Computed values

| Formula | Symmetry | Case | expt. | Theory | Remark | Result |
|---|---|---|---|---|---|---|
| layered hexagonal (held flat) AlN with In on 16.7% of the cation sites and La on 16.7% of the cation sites | - | stress-free, one quasi-random Al32In8La8N48 cell | - | r2SCAN+rVV10 | not checked against measurements | a-axis length 3.495 Å; lattice parameter c 4.730 Å |
| sphalerite-type GaN with Li and Ta occupying 8.33% and 8.33% of the cation sublattice, respectively | - | stress-free, Ga40Li4Ta4N48 SQS supercell, one configuration | - | PBEsol | not checked against measurements | a-axis length 4.530 Å |
| zinc blende AlN with In on 8.33% of the cation sites and Gd on 8.33% of the cation sites | - | stress-free, one quasi-random Al40In4Gd4N48 cell | - | PBEsol | not checked against measurements | a-axis length 4.499 Å |
| lithium and vanadium co-doped AlN, rocksalt phase, at 8.33% and 8.33% of the cation sites, respectively | - | stress-free, Al40Li4V4N48 SQS supercell, one configuration | - | r²SCAN | not checked against measurements | a-axis length 4.057 Å |
| GaN, layered hexagonal, buckling suppressed by constraint, cation-site dopants Mg (8.33%) and Ti (8.33%) | - | on a wurtzite-phase (0001) template at 0% epitaxial strain, single quasirandom Ga40Mg4Ti4N48 supercell | - | PBEsol | not checked against measurements | a-axis length 3.209 Å; lattice parameter c 4.915 Å |
| barium tin oxide BaSnO3 | Pm-3m, No. 221 | cubic ABX3 perovskite lattice | a = 4.116 Å (cubic) | r²SCAN | - | unit cell dimension a 4.133 Å |
| perovskite BaZrO3 with 2 La substituting for Ba and 1 Ba vacancy per 8 formula units | - | configuration: lowest-energy found, stress: none, space group: Pm, axes: pseudocubic (a ≤ b ≤ c) | - | r2SCAN+rVV10 | not checked against measurements | unit-cell dimension a 4.147 Å; unit-cell edge length b 4.147 Å; c 4.159 Å; cell volume divided by the number of formula units 71.52 Å³; mean angle subtended at a shared anion by adjacent octahedral cations 164.2 degrees; maximum lattice angle deviation from 90° 0.1 degrees |
| sphalerite-type GaN with Be and Hf occupying 12.5% and 12.5% of the cation sublattice, respectively | - | stress-free, Ga36Be6Hf6N48 SQS supercell, one configuration | - | r²SCAN | not checked against measurements | a-axis length 4.496 Å |
| ZnO in the NaCl (B1) structure containing 25% manganese on the metal sites | - | stress-free, Zn36Mn12O48 SQS supercell, one configuration | - | LDA | not checked against measurements | a-axis length 4.250 Å |
| GaN, layered hexagonal, buckling suppressed by constraint, cation-site dopants Be (12.5%) and Ti (12.5%) | - | stress-free, Ga36Be6Ti6N48 SQS supercell, one configuration | - | LDA | not checked against measurements | a-axis length 3.241 Å; lattice parameter c 4.622 Å |
| 8-formula-unit SrTiO3 perovskite supercell with 4 Ca substituted for Sr and 4 Zr for Ti | - | single SQS, zero stress, space group P1, pseudocubic axes with a ≤ b ≤ c | - | PBEsol | not checked against measurements | unit-cell dimension a 3.938 Å; unit-cell edge length b 3.959 Å; c 3.964 Å; cell volume divided by the number of formula units 61.80 Å³ |
| HfOsP | P-62m | - | a = 6.417, c = 3.792 Å (ordered Fe2P type) | PBEsol | the lattice has imaginary phonons at 295 K in one or more functionals | unit cell dimension a 6.3617 Å; c 3.8082 Å |
| polar Pca2₁ Hf0.5Zr0.5O2 with cation-site fractions of 6.25% Ca and 12.5% Ta | - | stress-free, Hf13Zr13Ta4Ca2O64 SQS supercell, one configuration | - | HSE06 | not checked against measurements | a-axis length 5.264 Å; cell parameter b 5.040 Å; lattice parameter c 5.080 Å |
| Hf0.5Zr0.5O2 in the polar orthorhombic Pca2_1 structure with Se substituted on 6.25% of the anion sites | - | stress-free, Hf16Zr16O60Se4 SQS supercell, one configuration | - | HSE06 | not checked against measurements | a-axis length 5.310 Å; cell parameter b 5.177 Å; lattice parameter c 5.118 Å |
| perovskite BaZrO3 with 6 Sn for Zr in 8 formula units | - | one quasi-random cell, stress-free, space group P4/mmm, pseudocubic axes a ≤ b ≤ c | - | r2SCAN+rVV10 | not checked against measurements | unit-cell dimension a 4.134 Å; unit-cell edge length b 4.134 Å; c 4.151 Å; cell volume divided by the number of formula units 70.94 Å³; mean angle subtended at a shared anion by adjacent octahedral cations 180.0 degrees |
| perovskite SrHfO3 with 1 Na for Sr and 1 F for O in 8 formula units | - | lowest arrangement found, stress-free, space group Pm, pseudocubic axes a ≤ b ≤ c | - | PBEsol | not checked against measurements | unit-cell dimension a 4.064 Å; unit-cell edge length b 4.070 Å; c 4.070 Å; cell volume divided by the number of formula units 67.32 Å³; mean angle subtended at a shared anion by adjacent octahedral cations 156.3 degrees; maximum lattice angle deviation from 90° 0.4 degrees |